rhombohedral indium copper oxide InCu3O2 [R-3m, No. 166] (at 7.5 GPa) was studied in PET-OMAD-S (machine-learned potential) (remark: without LO-TO splitting), where its highest zone-center phonon frequency equals 595 cm-1.

Mg2CdO3 [Immm] (+1.5% biaxial strain in the (001) plane) was studied in GGA-PBEsol, where its mean electron effective mass equals 0.25 m_e.